formula & space group & theory & result \\
\hline
sodium magnesium antimonide (NaMgSb) & P4/nmm & r²SCAN+rVV10 & compression modulus 30 GPa \\
Ti4SnO10 & P-1 & r2SCAN & electronic part of the relative permittivity at the r²SCAN level 6.04 \\
MgV2O4 & I41/a & r²SCAN+U & E$_{f}$(V_O) at the surface 5.40 eV \\
Zn$_{2}$GaO$_{2}$N & Cmc2$_{1}$ & HSE06+D3 & net magnetic moment μ 0.00 μB per atom \\